Calculated properties

According to harmonic transition-state theory on r²SCAN+rVV10//rev-vdW-DF2, the conversion of adsorbed RhCl(CO)$_2$ and adsorbed silicon into adsorbed Rh(CO)$_2$ and adsorbed SiCl on Rh(111) (remark: the same calculation in rev-vdW-DF2 missed its lab check on barriers; a ligand is bound by another atom than usual; the slab's lower magnetic state isn't used) has a log10 of the site-normalized backward rate constant in s⁻¹ at unit coverages, 300 °C of 5.1.
At the r²SCAN on HSE06 geometries level, the ($\mathrm{Hf_{Al}}$ + $\mathrm{Hf_{Al}}$) complex in sapphire (Al$_2$O$_3$) (charge 0, spin 1, about Ci symmetry, nucleus: Hf with 6 O at 2.05 to 2.17 Å, part of the defect and with the most spin, mean of 2 alike) (remark: the ground state is unsure) shows a N↑ − N↓ in the atom's Voronoi cell of 0.688 electrons.
At the r²SCAN+rVV10 level, the reaction SiH3CH3(g) → SiH2CH3* + H* (dissociative adsorption; SiH2CH3 goes to the Ge atom and H to the Sn atom) at the two atoms of one dimer (bare Ge and bare Sn) on otherwise H-covered Ge(001)-2×1 (2.56 nm² cell) shows a transition-state interatomic distance of the Si–Ge bond made in the reaction of 2.80 Å, a transition-state interatomic distance of the H–Sn bond made in the reaction of 1.89 Å, a TS bond length of the Si–H bond that is cleaved of 1.76 Å and a minimum possible magnitude of the imaginary frequency at the saddle point of 364 cm⁻¹.
At the transition-state theory with Eckart tunneling on PBE0-D3(BJ)//ωB97X-D3(BJ) level, the gas-phase conversion of AlH(CH$_3$)F to AlHF$_2$ via protonolysis by HF with release of CH$_4$ (remark: the same calculation in ωB97M-V missed its lab check on rates; overstated, as the saddle lies below the reactants) shows a base-10 logarithm of the limiting high-pressure rate constant k$_∞$ in cm³ molecule⁻¹ s⁻¹ at 100 °C of -9.8, a base-10 logarithm of the limiting high-pressure rate constant k$_∞$ in cm³ molecule⁻¹ s⁻¹ at 200 °C of -10.4, a base-10 logarithm of the limiting high-pressure rate constant k$_∞$ in cm³ molecule⁻¹ s⁻¹ at 300 °C of -10.8 and a base-10 logarithm of the limiting high-pressure rate constant k$_∞$ in cm³ molecule⁻¹ s⁻¹ at 400 °C of -11.0.
According to r²SCAN ΔSCF, an O atom (bonded to 2 Zr at 1.98 to 2.39 Å and 1 Ti at 1.99 Å; 2.7 Å from the defect's centre; 2.1 Å into the monoclinic ZrO2(010) from the electrode's outer plane) at Cl on N's site (in the electrode's outer plane) in a stack of (010)-oriented monoclinic ZrO$_2$ between two (001)-oriented TiN electrodes with O added at an areal density of 5.5 nm⁻² (remark: atoms' shifts narrowly missed their lab check; one small model of the interface; the oxide's binding energies are probably too high) has a Fermi-level-referenced O 1s binding energy (calibrated with one measured line) of 529.76 eV.
According to HISS + one-dimensional multiphonon theory with HSE06 coupling, the $\mathrm{Si_{Y}}$ defect in cubic Y$_2$O$_3$ (at the Y site with 6 O neighbors (average distance 2.28 Å), spin moment 0 μB in the -1 charge state and 1 μB in the -2 charge state, with the -2 charge state in a metastable structure) (remark: it has rearranged away from the named sites; from an extrapolated curve; such values missed their lab check badly, and real capture can be far faster) has a direct MPE electron capture cross section at 300 K (initial charge -1) of 5.4e-20 cm².
At the DFT-r2SCAN level, the ($\mathrm{H_{i}}$ + $\mathrm{H_{i}}$) complex in cubic GaSb (charge 0, C1 but nearly Cs symmetry, atom: one of the defect's two H, with 1 H as neighbours) shows a highest single-atom vibrational wavenumber with all other atoms frozen of 2931 cm⁻¹, a ν̃_E (intermediate-stiffness axis, all other atoms fixed) of 442 cm⁻¹ and a lowest principal Einstein frequency of the atom with the rest of the lattice held fixed of 391 cm⁻¹.
According to rev-vdW-DF2, substitutional In on the S site in freestanding 1T-HfS$_2$ monolayer (remark: a shallow level, mostly set by the cell's size; depends on the cell's size; such values missed their lab check) has a transition level ε(1+/0) measured from the VBM of 1.02 eV, a transition level ε(1+/0) measured down from the CBM of 0.20 eV and a position of the +1/0 defect transition level relative to E$_{vac}$ of -5.50 eV.
According to r²SCAN+rVV10 with HSE06 band edges, the $\mathrm{Cd_{Sb}}$ defect in orthorhombic Sb$_2$Se$_3$ (space group Pnma) (4c Wyckoff site, 6-fold coordinated by selenium at 2.95 Å on average, optimal growth conditions for incorporation, cadmium and antimony chemical potentials of -1.45 and -0.71 eV relative to the pure elements) (remark: not checked against measurements) has a defect formation energy at the valence band maximum (q = +1) of 0.42 eV, a defect formation energy at the valence band maximum (q = -1) of 1.04 eV and an E$_{form}$ (E$_F$ at midgap) of 0.33 eV.
At the harmonic transition-state theory on rev-vdW-DF2 level, surface Ni(CH$_2$CHCH$_2$)$_2$ splitting into Ni(CH$_2$CHCH$_2$) and CH$_2$CHCH$_2$, all adsorbed, on Al/Ni-terminated NiAl(110) precovered with 10.7 H per nm² (simulation cell of 0.94 nm² in the surface plane) (remark: this method missed its lab check on clean surfaces' barriers; the layer rearranges into a higher form than its reference, and a lower one may exist; may be too fast, as any rise to the separated fragments isn't counted) shows a lg(k$_{fwd}$/s⁻¹) at 200 °C of 12.3, a lg(k$_{fwd}$/s⁻¹) at 300 °C of 12.4, a lg(k$_{fwd}$/s⁻¹) at 400 °C of 12.5 and a base-10 logarithm of the reaction probability per incident gas molecule at 300 °C, if not blocked by the layer of 0.0.
According to r²SCAN+rVV10//rev-vdW-DF2, the overall reaction MoCl$_5$(g) + (39/4) SiH$_2$I$_2$(g) = MoSi$_2$(s) + (5/4) SiCl$_4$(g) + (13/2) SiHI$_3$(g) + (13/2) H$_2$(g) (remark: this method missed its lab check, putting depositions too far uphill) has a ΔE$_{rxn}$ (electronic) of -5.19 eV, a ΔG$_{rxn}$ (200 °C, each gas at 1 bar) of -6.47 eV, a ΔG$_{rxn}$ (300 °C, each gas at 1 bar) of -6.69 eV and a ΔG$_{rxn}$ (400 °C, each gas at 1 bar) of -6.93 eV.
According to PW6B95-D3(BJ)//ωB97X-D3(BJ), gaseous Re(CH3CH(CH3)O)Cl4 (remark: the singlet is spin-contaminated, so the true gap may be twice this; strong spin-orbit coupling is left out) has a ΔE$_{ST}$ (singlet minus triplet) of 26.5 kJ/mol.
According to LAK ΔSCF on r²SCAN geometries, a Ga atom (neighbours O at 1.81, 1.83, 1.85 and 1.87 Å; nearest metal Zn at 3.17 Å; 2.56 Å from the defect) at interstitial H (charge +1; as a hydroxyl; nearest metals Ga at 2.4 Å, Zn at 2.5 Å, Ga at 2.6 Å, Zn at 3.1 Å and Zn at 3.1 Å) in amorphous Ga-Zn-O with Ga:Zn = 1:1 (remark: not checked against measurements; a learned potential made the glass; includes a lasting rearrangement of the glass; without the cell's charged background, about 0.2 eV higher per unit of positive charge) has a Ga 2p binding energy relative to the average for gallium in the defect-free film of 0.21 eV.
According to optB86b-vdW, a parallel bilayer of CdCl2 on HfSe2 in AbC BcA stacking (sites lettered from the bottom, anions in capitals, strained to a common lattice) (remark: not checked against measurements; sensitive to the choice of valence shells) has an energy difference ΔE from the AbC AbC configuration of 9.74 meV per unit cell and a spacing of the atomic planes bounding the van der Waals gap of 3.116 Å.
According to DFT-HSE06, a Ge dangling bond (backed by two Ge and one Si) with added NH2 near the interface of SiO2 on relaxed Si0.25Ge0.75(001) (d$_{int}$ = 0.5 Å (in Si$_{0.25}$Ge$_{0.75}$, from interface #2)) (remark: one site in one model) has a total spin moment in charge state 0 of 0.00 Bohr magnetons.
According to DFT-HSE06, the ($\mathrm{Ti_{Si}}$ + $\mathrm{H_{i}}$) complex in beta-Si$_3$N$_4$ (spin state with total moment 1 μB for defect charge 0 and 0 μB for defect charge -1, metastable form of the defect at charge 0) has a configuration-coordinate difference ΔQ between the q = 0 and q = -1 equilibrium geometries of 3.33 amu^½ Å and a largest shift in atomic position between the relaxed 0 and -1 charge states of 1.16 Å.